DFT results

formula, space group, system, functional, remark, E_surf [J/m²]
Ga5P2As3, R3m, "(11-20) surface, 5.9 Å film", PBEsol, -, 0.79
CuAl2-type Ta2Ni(101) surface, -, 7.5 Å film, LDA, -, 3.11
HfTaC2 (hafnium tantalum carbide), No. 123, "(110) surface plane, 6.8 Å film", PBEsol, -, 1.80
Mg-Ag compound MgAg3, No. 139, "(100) surface plane, 8.1 Å film", r2SCAN, doubtful: it includes the strain energy of another functional's geometry, 1.01
InGaMgO4 (indium gallium magnesium oxide), No. 160, "(11-20) surface plane, 8.4 Å film", PBEsol, -, 1.24
Li-Mg compound Li5Mg, No. 189, "(10-10) surface plane, 18.3 Å film", RPBE, doubtful: it includes the strain energy of another functional's geometry, 0.55
Cd2SSe(11-20) surface, No. 166, 5.9 Å film, PBEsol, doubtful: it includes the strain energy of another functional's geometry, 0.89
BiSbSe3(100) surface, No. 62, 5.8 Å film, PBE, -, 0.04
Cu-Zn compound Cu4Zn, No. 87, "(110) surface plane, 12.3 Å film", rSCAN, doubtful: it includes the strain energy of another functional's geometry, 1.79
Nb2CN(11-20) surface, No. 156, 4.9 Å film, PBE, doubtful: it includes the strain energy of another functional's geometry, 1.38
NiCu3, R-3m, "(11-20) surface, 5.0 Å film", PBE, doubtful: it includes the strain energy of another functional's geometry, 2.17
ZrTi4N5 (zirconium titanium nitride), No. 87, "(001) surface plane, 8.6 Å film", r2SCAN, -, 1.46